DFT results

With r²SCAN+rVV10, we obtain for HgAl<sub>2</sub>Te<sub>4</sub> in P-42m, #111 (remark: doubtful: it includes the strain energy of another functional's geometry) a ΔE<sub>f</sub> of -0.43 eV/atom.
With TPSS, we obtain for Mg2Hg3S4Se in Imm2 (remark: doubtful: it includes the strain energy of another functional's geometry) a ΔE<sub>f</sub> of -0.64 eV/atom.
With DFT (r2SCAN), we obtain for Rb<sub>2</sub>Pt<sub>3</sub>S<sub>4</sub> in Fmmm, #69 ((001) biaxial strain, ε = -2%) (remark: doubtful) a hole effective mass m<sub>h</sub>* harmonically averaged over directions of 1.147 m_0.
Calculations on Hf<sub>3</sub>Zr<sub>2</sub>MnGaSb<sub>2</sub> in Amm2, #38 (ferromagnetic order) with vdW-DF yield a magnetization M of 0.36 μB per atom.
With rMS-RPBEl, we obtain for Au<sub>4</sub>CuZnGa<sub>2</sub> in P4/mmm, #123 a DOS near E<sub>F</sub> (about ±0.2 eV) of 0.283 states/eV per atom.
With PET-OMat-S (machine-learned potential), we obtain for Na<sub>2</sub>Li<sub>2</sub>MoO<sub>4</sub> in C2/m, #12 an average volume per atom of 11.9 Å³ per atom.
Calculations on Li<sub>2</sub>GeCl<sub>4</sub> in I4/mmm, #139 with rev-vdW-DF2 yield a computed direct band gap of 1.575 eV.
With WC, we obtain for FeNi6Zn in P4/mmm a DOS near E<sub>F</sub> (about ±0.2 eV) of 0.775 states/eV per atom, a near-E<sub>F</sub> spin polarization of -46.24 %, a largest on-site spin moment of 2.671 Bohr magnetons, a magneto-crystalline anisotropy energy per atom (positive values indicate an easy axis) of 0.001 meV atom⁻¹, a uniaxial magnetocrystalline anisotropy constant K<sub>u</sub> (positive for easy axis) of 0.010 MJ/m³ and a local orbital moment on the most magnetic species of 0.061 Bohr magnetons.
With EAM (force field), we obtain for PdCu<sub>4</sub> in Immm, #71 a Hill shear modulus of 31.79 GPa, a VRH-averaged elastic modulus E of 88.08 GPa, a ν<sub>VRH</sub> of 0.385, a longitudinal wave velocity of the polycrystalline aggregate of 4.223 km s⁻¹, a transverse elastic wave velocity in the polycrystal of 1.825 km s⁻¹ and a θ<sub>D</sub> from the mean sound velocity of 264.2 K.
Calculations on CuPTe3 in Cmc21 with DFT (PBEsol) yield a ΔE<sub>f</sub> of 0.12 eV/atom.
Calculations on Fe<sub>2</sub>B<sub>3</sub> in Cmcm, #63 with hybrid DFT (HSE06) (remark: doubtful) yield a ΔE<sub>f</sub> of -0.08 eV/atom.
Calculations on Co3Si in Cmcm with PET-OMat-S (machine-learned potential) yield a Hill shear modulus of 103.0 GPa, a VRH-averaged elastic modulus E of 265.3 GPa, a ν<sub>VRH</sub> of 0.287, a longitudinal wave velocity of the polycrystalline aggregate of 6.594 km s⁻¹, a transverse elastic wave velocity in the polycrystal of 3.603 km s⁻¹ and a θ<sub>D</sub> from the mean sound velocity of 542.6 K.
Calculations on Ba<sub>3</sub>SrNb<sub>2</sub>O<sub>9</sub> in P-3m1, #164 (shear strain of +2.25% between the [0001] and [11-20] directions) with DFT-LDA yield a computed direct band gap of 2.860 eV.
With MACE-MPA-0 (machine-learned potential), we obtain for VTi<sub>2</sub> in Fd-3m, #227 a minimum optical phonon frequency ω<sub>min</sub> at the Γ point (imaginary modes negative) of -128.9 cm^-1.
Calculations on LaCuZnGe<sub>2</sub> in I-4m2, #119 with vdW-DF-C09 yield a minimum optical phonon frequency ω<sub>min</sub> at the Γ point (imaginary modes negative) of -35.90 cm^-1.
With BEEF-vdW, we obtain for TaNb<sub>5</sub>C<sub>3</sub>S<sub>6</sub> in Cm, #8 an average volume per atom of 16.9 Å³ per atom.
Calculations on Ni2Ag3 in I4/mmm with DFT (PBEsol) yield a DOS near E<sub>F</sub> (about ±0.2 eV) of 0.842 states/eV per atom, a near-E<sub>F</sub> spin polarization of -56.05 %, a Hill shear modulus of 40.91 GPa, a VRH-averaged elastic modulus E of 112.1 GPa, a largest on-site spin moment of 0.503 Bohr magnetons and a ν<sub>VRH</sub> of 0.370.
Calculations on Cu<sub>4</sub>Rh<sub>2</sub>NiAl<sub>7</sub> in C2/m, #12 (cell parameters taken from Ru<sub>4</sub>Rh<sub>2</sub>NiAl<sub>7</sub>) with SOGGA yield a DOS near E<sub>F</sub> (about ±0.4 eV) of 0.295 states/eV per atom.
Calculations on La<sub>2</sub>YAlO<sub>6</sub> in I4/m, #87 (cell parameters taken from La<sub>2</sub>ScAlO<sub>6</sub>) with N12 yield a computed direct band gap of 3.585 eV.
Calculations on VB<sub>2</sub> in R-3m, #166 with DFT (r2SCAN) yield a D<sub>calc</sub> of 4.841 g/cc, a mean nearest-neighbour distance of 1.873 Å, an a-axis lattice constant of 2.934 Å, a c of 20.03 Å and a mean distance between the vanadium site and the 10 closest atoms of 2.259 Å. Measurements on VB2 (P6/mmm) find a density of 5 g/cm³ (specific gravity).
With DFT (r2SCAN), we obtain for MgAg2GeSe4 in C2 an average volume per atom of 25.8 Å³ per atom.
With SevenNet-l3i5 (machine-learned potential), we obtain for AlB2-type NbB<sub>2</sub> in P6/mmm, #191 an average volume per atom of 9.4 Å³ per atom.
Calculations on Cd2ZnSe2Te in I-4m2 with DFT-LDA yield an average volume per atom of 26.7 Å³ per atom.
With PET-MAD-S 1.6 (machine-learned potential), we obtain for ordered Hf<sub>0.125</sub>Ti<sub>0.875</sub>O<sub>2</sub> in P1, #1 (+2% strain along [001], no Poisson relaxation) a strain energy of 3.690 meV atom⁻¹ and an axial stress under uniaxial loading (tensile positive) of 5.400 GPa.
Calculations on LaB4C4 in P-6m2 (+2.4% biaxial strain in the (0001) plane) with AM05 yield a computed band gap E<sub>g</sub> of 0.00 eV.
Calculations on SrSbS<sub>4</sub> in P-1, #2 with DFT (PBEsol) yield a hole effective mass m<sub>h</sub>* harmonically averaged over directions of 0.952 m_0.
Calculations on MnRu2Sb in Fm-3m with HISS yield a magnetization M of 1.08 μB per atom.
Calculations on Ta<sub>2</sub>Sn<sub>3</sub>Se<sub>10</sub> in P-3m1, #164 with vdW-DF3-opt1 (remark: doubtful: it includes the strain energy of another functional's geometry) yield a ΔE<sub>f</sub> of -0.51 eV/atom.
Calculations on Mo<sub>2</sub>Co<sub>5</sub>Rh in Amm2, #38 (+3% (010) biaxial strain, out-of-plane dimension fixed) with DFT (r2SCAN) yield a magnetization M of 0.52 μB per atom.
With DFT-LDA, we obtain for Ca<sub>3</sub>SeO<sub>6</sub> in R-3, #148 a computed band gap E<sub>g</sub> of 3.08 eV.
With HISS, we obtain for ordered Mg<sub>0.5</sub>Cd<sub>0.5</sub>Zn<sub>2</sub>Rh<sub>4</sub>Ge in I4/mmm, #139 an average volume per atom of 13.7 Å³ per atom.
With MS0, we obtain for MgIn<sub>2</sub>SiN<sub>4</sub> in I-42m, #121 ((001) biaxial strain, ε = +2.4%) a hole effective mass m<sub>h</sub>* harmonically averaged over directions of 0.857 m_0.